{"compound": "triclinic VCr2O5", "space_group": "P-1", "method": "r2SCAN+U", "atomic volume [A^3/atom]": 9.8}
{"compound": "Mn3AlAs3", "space_group": "C2221", "method": "r2SCAN+rVV10", "formation energy per atom [eV per atom]": -0.44}